First-principles data

1. reaction of WOCl₄ with CH₃CH₂OH to form WO(CH₃CH₂O)Cl₃ and HCl in the gas phase: transition-state theory with Eckart tunneling on PW6B95-D3(BJ)//ωB97X-D3(BJ) (remark: the same calculation in ωB97M-V missed its lab check on rates; overstated, as the saddle lies below the reactants) log₁₀[k∞(100 °C)/(cm³ molec⁻¹ s⁻¹)] -14.5, log₁₀[k∞(200 °C)/(cm³ molec⁻¹ s⁻¹)] -14.5, log₁₀[k∞(300 °C)/(cm³ molec⁻¹ s⁻¹)] -14.5, log₁₀[k∞(400 °C)/(cm³ molec⁻¹ s⁻¹)] -14.5
2. gas-phase oxidative addition Pt(CH3)2(cod) + H2S → PtH(CH3)2(cod)(SH), cod: 1,5-cyclooctadiene: transition-state theory with Eckart tunneling on ωB97M-V//ωB97X-D3(BJ) (remark: this method missed its lab check on rates; part of the path wasn't followed, so the barrier may be higher; may be far slower at low pressure) log₁₀[k∞(100 °C)/(cm³ molec⁻¹ s⁻¹)] -27.2, log₁₀[k∞(200 °C)/(cm³ molec⁻¹ s⁻¹)] -24.3, log₁₀[k∞(300 °C)/(cm³ molec⁻¹ s⁻¹)] -22.4, log₁₀[k∞(400 °C)/(cm³ molec⁻¹ s⁻¹)] -21.1
3. gas-phase addition MoO2Cl2 + SiCl(CH3)3 → MoO(Si(CH3)3(O))Cl3: transition-state theory with Eckart tunneling on PW6B95-D3(BJ)//ωB97X-D3(BJ) (remark: not checked against measurements; may be far slower at low pressure) log₁₀[k∞(100 °C)/(cm³ molec⁻¹ s⁻¹)] -26.9, log₁₀[k∞(200 °C)/(cm³ molec⁻¹ s⁻¹)] -24.5, log₁₀[k∞(300 °C)/(cm³ molec⁻¹ s⁻¹)] -23.0, log₁₀[k∞(400 °C)/(cm³ molec⁻¹ s⁻¹)] -21.8
4. gas-phase ligand-exchange reaction RuOF₄ + SiH(CH₃)₃ → RuH(O)F₃ + SiF(CH₃)₃: transition-state theory with Eckart tunneling on PBE0-D3(BJ)//ωB97X-D3(BJ) (remark: not checked against measurements; a lower saddle may exist) log₁₀[k∞(100 °C)/(cm³ molec⁻¹ s⁻¹)] -17.8, log₁₀[k∞(200 °C)/(cm³ molec⁻¹ s⁻¹)] -17.1, log₁₀[k∞(300 °C)/(cm³ molec⁻¹ s⁻¹)] -16.7, log₁₀[k∞(400 °C)/(cm³ molec⁻¹ s⁻¹)] -16.3
5. abstraction reaction RhH(CO)₄ + O → Rh(CO)₄ + OH in the gas phase: transition-state theory with Eckart tunneling on ωB97M-V//ωB97X-D3(BJ) (remark: not checked against measurements; a lower saddle may exist; overstated, as the saddle lies below the reactants) log₁₀[k∞(100 °C)/(cm³ molec⁻¹ s⁻¹)] -10.6, log₁₀[k∞(200 °C)/(cm³ molec⁻¹ s⁻¹)] -10.7, log₁₀[k∞(300 °C)/(cm³ molec⁻¹ s⁻¹)] -10.7, log₁₀[k∞(400 °C)/(cm³ molec⁻¹ s⁻¹)] -10.7
6. gas-phase reaction of WOCl₄ with CH₃CH(CH₃)OH giving WO(CH₃CH(CH₃)O)Cl₃ and HCl: transition-state theory with Eckart tunneling on ωB97M-V//ωB97X-D3(BJ) (remark: this method missed its lab check on rates; overstated, as the saddle lies below the reactants) log₁₀[k∞(100 °C)/(cm³ molec⁻¹ s⁻¹)] -13.7, log₁₀[k∞(200 °C)/(cm³ molec⁻¹ s⁻¹)] -14.0, log₁₀[k∞(300 °C)/(cm³ molec⁻¹ s⁻¹)] -14.2, log₁₀[k∞(400 °C)/(cm³ molec⁻¹ s⁻¹)] -14.3
7. the gas-phase reaction Hf(CH3O)(MeCp)2(CH3) + cyclo[OSiH2OSiH2OSiH2] → Hf(OSiH2OSiH2OSiH2CH3)(CH3O)(MeCp)2, second reactant: a molecular model of a siloxane ring of three Si; surface modeled: silica: transition-state theory with Eckart tunneling on r²SCAN-D4//ωB97X-D3(BJ) (remark: not checked against measurements; part of the path wasn't followed, so the barrier may be higher) log₁₀[k∞(100 °C)/(cm³ molec⁻¹ s⁻¹)] -30.3, log₁₀[k∞(200 °C)/(cm³ molec⁻¹ s⁻¹)] -27.4, log₁₀[k∞(300 °C)/(cm³ molec⁻¹ s⁻¹)] -25.5, log₁₀[k∞(400 °C)/(cm³ molec⁻¹ s⁻¹)] -24.1
8. reaction of GeHI₃ with HI to form GeI₄ and H₂ in the gas phase: transition-state theory with Eckart tunneling on PBE0-D3(BJ)//ωB97X-D3(BJ) (remark: the same calculation in ωB97M-V missed its lab check on rates) log₁₀[k∞(100 °C)/(cm³ molec⁻¹ s⁻¹)] -34.8, log₁₀[k∞(200 °C)/(cm³ molec⁻¹ s⁻¹)] -30.3, log₁₀[k∞(300 °C)/(cm³ molec⁻¹ s⁻¹)] -27.3, log₁₀[k∞(400 °C)/(cm³ molec⁻¹ s⁻¹)] -25.2